DFT results

clean (110)-oriented InP surface, surface In atom (bonded to 3 P, and to S of the adsorbate; 0.5 Å below the adsorbate-free surface's top heavy atom) beside intact adsorbed H2S, adsorption density 0.68 nm⁻² by HSE06 ΔSCF on r2SCAN+rVV10 geometries (remark: its lab check passed, but had no case like this; its calibration, in a metal, may not carry over) → binding energy Eb of the indium 3d5/2 level with respect to the vacuum level of the surface without adsorbates (calibrated to one measured line) 449.28 eV
clean Cu(111), In atom (bonded to 3 Cu of the surface) of reacted InI3 (split into In (on Cu) and 3 × I (on Cu)), adsorption density 1.14 nm⁻² by RPBE ΔSCF on r2SCAN+rVV10 geometries (remark: its lab check passed, but had no case like this; its calibration, in a metal, may not carry over; other products may be lower) → BE(In 3d5/2) relative to the Fermi edge with single-line experimental calibration 444.13 eV
clean (110)-oriented In0.5Ga0.5As surface, surface In atom (bonded to 3 As, and to N of the adsorbate; 0.4 Å below the adsorbate-free surface's top heavy atom) beside intact adsorbed SiMe2(NMe2)2, adsorption density 0.69 nm⁻² by HSE06 ΔSCF on r2SCAN+rVV10 geometries (remark: its lab check passed, but had no case like this; the alloy is an ordered stand-in; its calibration, in a metal, may not carry over) → binding energy Eb of the indium 3d5/2 level with respect to the vacuum level of the surface without adsorbates (calibrated to one measured line) 449.12 eV
uncovered (111) face of In2O3 in its bixbyite form, surface In atom (bonded to 5 O, and to S of the adsorbate; 1.2 Å below the adsorbate-free surface's top heavy atom) beside intact adsorbed EtSH, adsorption density 0.56 nm⁻² by PBEsol ΔSCF on r2SCAN+rVV10 geometries (remark: its lab check passed, but had no case like this; its calibration, in a metal, may not carry over; at best metastable, as a reacted form is lower) → binding energy Eb of the indium 3d5/2 level with respect to the vacuum level of the surface without adsorbates (calibrated to one measured line) 449.51 eV